* In5NAs4 (I4/mmm): DFT-PBEsol density of states within about 0.2 eV of the Fermi level 0.460 states/eV per atom